Simulation summary

When Co$_{\mathrm{Fe}}$ (next to 8 Fe and 4 Ni) in MnFe$_{6}$Pt$_{2}$Ni [P4mm, no. 99] (dopant: Co, 16.7%) is calculated with PBEsol+DMFT, the largest long-lived d-shell local moment in the paramagnetic state is 2.488 μB and the largest instantaneous d-shell moment m$_{inst}$ is 2.750 μB.
We ran PBEsol+DMFT on a (010)-oriented Cr$_{5}$MnRh$_{6}$ surface [Cmmm, no. 65] (slab thickness = 5.6 Å) (remark: not the ground state) and found that its largest long-lived d-shell local moment in the paramagnetic state is 4.200 μB and its largest instantaneous d-shell moment m$_{inst}$ is 4.314 μB.